When H2O adsorbed on a full inhibitor layer of butylphosphonic acid (bound by BuPO3H2 + OH* → PC4H10O3* + H2O; 3.4 per nm²) on amorphous MoO3 with 4.1 OH/nm² (model of the native oxide on Mo) (in-plane cell area 1.46 nm², pressure of the gas 10 Pa) is calculated with transition-state theory on rev-vdW-DF2//r2SCAN+rVV10 (remark: r2SCAN+rVV10 missed its lab check on layers' densities and losses; one patch of a glass that a learned potential made), the log10 of the equilibrium fractional coverage by the intact molecule at 250 °C, ignoring reactions is -7.7. We ran rev-vdW-DF2//r2SCAN+rVV10 on the reaction Ge-H* + MoO2Cl2 → Ge-MoO2Cl* + HCl on Si0.5Ge0.5(100) with Si–Ge dimers each carrying OH on the Si and H on the Ge, the OH alternating sides along the row (simulation cell cross-section 1.22 nm²) (remark: not checked against measurements; one random arrangement of the alloy) and found that its overall energy change from isolated reactants to isolated products (with annealing of the surface) is 0.01 eV. We ran transition-state theory on rev-vdW-DF2//r2SCAN+rVV10 on the reaction RuCp2 → Ru(C5H5)* + C5H5* (opening one of the surface's Si-O bonds; RuCp2 = bis(cyclopentadienyl)ruthenium) on a-SiO2 surface covered with fluorine at 4.1 atoms/nm² (in-plane cell area 1.45 nm², pressure of the gas 10 Pa) (remark: this method missed its lab check on sticking probabilities; one patch of a glass that a learned potential made; the product can fall back, so it assumes a further step that takes 1 s; the slab has a lower form) and found that its log10 of the site-normalised net rate (s⁻¹) at 150 °C, parallel reactions not considered is -45.5, its log10 of the site-normalised net rate (s⁻¹) at 250 °C, parallel reactions not considered is -39.1, its log10 of the site-normalised net rate (s⁻¹) at 350 °C, parallel reactions not considered is -34.7 and its log10 of the site-normalised net rate (s⁻¹) at 450 °C, parallel reactions not considered is -31.5. When H2 adsorbed on a full inhibitor layer of butylphosphonic acid (bound by BuPO3H2 + H* → PC4H10O3* + H2; 5.1 per nm²) on Si(100)-(2×1), with one H on each dimer atom (1.18 nm² cell, gas at 10 Pa) is calculated with transition-state theory on optB88-vdW//r2SCAN+rVV10 (remark: r2SCAN+rVV10 missed its lab check on layers' densities and losses), the log10 of the equilibrium fractional coverage by the intact molecule at 250 °C, ignoring reactions is -6.8. When tetraisopropoxohafnium adsorbed on a full inhibitor layer of acetic acid (bound by AcOH + OH* → C2H3O2* + H2O; 6.7 per nm²), less one molecule per cell, on amorphous HfO2 with 6.7 OH/nm² (simulation cell cross-section 1.19 nm²) is calculated with ωB97M-V//r2SCAN+rVV10 (remark: not checked against measurements; a better pose may have been missed; crowded by its periodic images; one patch of a glass that a learned potential made), the molecular ΔE_ads (negative for binding) is -0.97 eV. We ran r2SCAN+rVV10 on the reaction Mo(NtBu)2(NMe2)2 → Mo(NtBu)2(NMe2)* + NMe2* (Mo(NtBu)2(NMe2)2 = bis(tert-butylimido)bis(dimethylamido)molybdenum) at a full inhibitor layer of aniline (bound by aniline → C6H6N* + ½ H2; 2.7 per nm²) on W(110) (clean surface) (simulation cell cross-section 1.48 nm²) and found that its TS bond length of the reacting Mo–N pair is 2.87 Å and its TS bond length of the reacting N–W pair is 3.74 Å. When the reaction Ru(chd)(CO)2* + H2 → Ru(chd)(CO)2(H2) (which leaves the surface) on a-Al2O3 (7.2 OH nm⁻²) bearing Ru(chd)(CO)2* from Ru(chd)(CO)3 → Ru(chd)(CO)2* + CO (in-plane cell area 1.11 nm², pressure of the gas 10 Pa) is calculated with transition-state theory on rev-vdW-DF2//r2SCAN+rVV10 (remark: not checked against measurements; one patch of a glass that a learned potential made; the saddle may be that of another motion; the slab has a lower form), the log10 of the site-normalised net rate (s⁻¹) at 150 °C, parallel reactions not considered is -3.4, the log10 of the site-normalised net rate (s⁻¹) at 250 °C, parallel reactions not considered is -2.0, the log10 of the site-normalised net rate (s⁻¹) at 350 °C, parallel reactions not considered is -1.0 and the log10 of the site-normalised net rate (s⁻¹) at 450 °C, parallel reactions not considered is -0.2. We ran rev-vdW-DF2//r2SCAN+rVV10 on the reaction MoO2Br* + H2 → MoHO2* + HBr on amorphous Ta2O5 with 4.7 OH per nm², carrying the product of O-H* + MoO2Br2 → O-MoO2Br* + HBr (simulation cell cross-section 1.27 nm²) (remark: not checked against measurements; one patch of a glass that a learned potential made; the adsorbed and transition states count from slightly different forms of the surface; the precursor's own reaction is doubtful; the slab has a lower form) and found that its activation energy Ea referenced to the adsorbed state is 1.54 eV. We ran transition-state theory on r2SCAN+rVV10 on the reaction N-H* + MoCl5 → N-MoCl4* + HCl at a full inhibitor layer of phenol (bound by phenol → C6H5O* + H*; 1.7 per nm²), less one molecule per cell, on amorphous Si3N4 with surface densities of 4.3 NH2 and 4.3 NH per nm² (in-plane cell area 1.16 nm², pressure of the gas 10 Pa) (remark: not checked against measurements; its edge-sharing tetrahedra may be unusually reactive; its electronic state is in doubt; one patch of a glass that a learned potential made; the slab has a lower form; with estimated vibrations) and found that its activation energy for reaction out of the adsorbed state from the Arrhenius equation at 400 °C is 0.69 eV, its log10 of the attempt frequency for reaction from the adsorbed state in s⁻¹ at 400 °C is 13.2 and its log10 of the rate constant from the adsorbed state in s⁻¹ at 400 °C is 8.0. When the reaction Ru(EtCp)(NC4H4) → C11H12NRu* + H* (by C-H scission, on the surface's metal atoms; Ru(EtCp)(NC4H4) = (ethylcyclopentadienyl)(pyrrolyl)ruthenium) at a full inhibitor layer of aniline (bound by aniline → C6H6N* + ½ H2; 4.5 per nm²), less one molecule per cell, on clean (100) surface of TiN (in-plane cell area 1.78 nm², pressure of the gas 10 Pa) is calculated with transition-state theory on optB88-vdW//r2SCAN+rVV10 (remark: not checked against measurements; assumes that the H is carried off; other bonds change too; with estimated vibrations), the log10 of the site-normalised net rate (s⁻¹) at 150 °C, parallel reactions not considered is -3.5, the log10 of the site-normalised net rate (s⁻¹) at 250 °C, parallel reactions not considered is -3.0 and the log10 of the site-normalised net rate (s⁻¹) at 350 °C, parallel reactions not considered is -2.6. We ran transition-state theory on HSE06-D3(BJ)//r2SCAN+rVV10 on the reaction Ru(tmm)(CO)3 → C7H5O3Ru* + H* (by C-H scission, and then H2O leaves to the gas; Ru(tmm)(CO)3 = tricarbonyl(trimethylenemethane)ruthenium) at a full inhibitor layer of butanethiol (bound by BuSH + OH* → C4H9S* + H2O; 5.7 per nm²), less one molecule per cell, on (0001) surface of wurtzite CoO bearing 5.7 bridging OH groups per square nanometre, representing cobalt native oxide (in-plane cell area 1.40 nm², pressure of the gas 10 Pa) (remark: not checked against measurements; from a constrained structure, not a true saddle; the highest top is that of the by-product's leaving; the true top may be higher; with estimated vibrations) and found that its log10 of the rate constant from the adsorbed state in s⁻¹ at 250 °C is -21.8. We ran transition-state theory on rev-vdW-DF2//r2SCAN+rVV10 on the reaction Ru(EtCp)2 → C14H17Ru* + H* (by C-H scission; Ru(EtCp)2 = bis(ethylcyclopentadienyl)ruthenium) at a full inhibitor layer of butyl(dimethylamino)dimethylsilane (bound by SiMe2(nBu)(NMe2) → SiC8H20N* + ½ H2; 1.3 per nm²), less one molecule per cell, on Cu(111) (clean surface) (in-plane cell area 1.48 nm², pressure of the gas 10 Pa) (remark: not checked against measurements; an unconfirmed saddle; the inhibitors move aside, over an unknown barrier; with estimated vibrations) and found that its activation energy for reaction out of the adsorbed state from the Arrhenius equation at 250 °C is 1.49 eV, its log10 of the rate constant from the adsorbed state in s⁻¹ at 250 °C is -0.5, its decadic logarithm of the reverse reaction rate constant, k in s⁻¹, at 250 °C is 8.8 and its log10 of the reactive uptake coefficient at 250 °C is -10.7.